compound; symmetry; system; theory; remark; result
Ta2O5; Cmmm; Ti substituting for Ta, 1 in 8; LDA+U; doubtful; "net μ_spin per cell 0.105 Bohr magnetons; maximum site-projected spin moment 0.014 Bohr magnetons"
Pt2SSe3; P3m1; Cl substituting for Se (site 1 of 6), 1 in 18; optB88-vdW; -; density of states N(E) averaged over approximately EF ± 0.4 eV 0.264 states/eV per atom
RbSO2F; P2_1/m; (001) slab, 6.8 Å slab; r2SCAN+rVV10; -; ionisation energy 6.60 eV
NbWMoSi6; Imm2; neutral N interstitial, 27-atom cell, from the pure elements; DFT (PBE); -; formation enthalpy 2.14 eV
Ru; -; slab cut parallel to the (0001) plane, thickness ≈ 9 Å, Mo substituted for the outermost Ru; DFT (PBE); -; "mean NN distance 2.644 Å; geometric thickness (center to center of the outermost atoms) 6.506 Å; first-neighbor distance from a substitutional site to the film's host atoms 2.644 Å"
Cu3N; Pm-3m; neutral Cu vacancy, 32-atom cell, N-rich; r2SCAN+rVV10; doubtful: it includes the strain energy of another functional's geometry; formation enthalpy 0.87 eV
TiCl3; -; Pb_Ti in a sheet, 25% Pb substitution; HSEsol; -; "net μ_spin per cell 2 Bohr magnetons; maximum site-projected spin moment 0.872 Bohr magnetons"
CdMg2O3; I-4m2; Cu substituting for Mg, 25% Cu; DFT (PBEsol); -; "computed widest band gap in the vicinity of the Fermi level 0.447 eV; computed energy separation between the highest filled and lowest empty states 0.447 eV"
Ag3Au; -; slab cut parallel to the (111) plane, thickness ≈ 7 Å, Cd substituted for the outermost Ag; PBE+D3(BJ); -; E_vac − EF 4.10 eV
PbCdSSe; R3m; -; DFT (PBEsol); -; effective mass of electrons 0.27 m₀
AuGaO2; P6_3/mmc; Zn_Ga, 12.5% Zn substitution; DFT (PBE); -; "lattice parameter along the a axis 3.063 Å; lattice constant c 12.35 Å; ⟨d⟩ from the doped site to its 6 NNs 2.101 Å; relative change in volume per atom 0.015 %"
Ti4Sb3; I-43d; -; DFT (PBEsol); -; density of states N(E) averaged over approximately EF ± 0.4 eV 0.908 states/eV per atom
WVS4; -; isolated sheet; r2SCAN meta-GGA; -; formation energy from the elements -0.94 eV/atom
Na4Br3Cl; Pm-3m; -; DFT (PBEsol); -; "GH 12.89 GPa; E_VRH 32.52 GPa; ΔH_mix relative to NaCl (Fm-3m) and NaBr (Fm-3m) 8.406 meV per atom; Hill-averaged Poisson ratio 0.262; isotropic aggregate VP 3.615 km/s; vt (polycrystal) 2.054 km/s"
In5AlSb6; P1; Zn substituting for In (site 1 of 5), 1 in 10; vdW-DF2; -; computed energy separation between the highest filled and lowest empty states 0.000 eV
WMoSi2C4; P3m1; neutral Si vacancy (site 2 of 2), 32-atom cell, from the pure elements; DFT (PBEsol); -; formation enthalpy 6.54 eV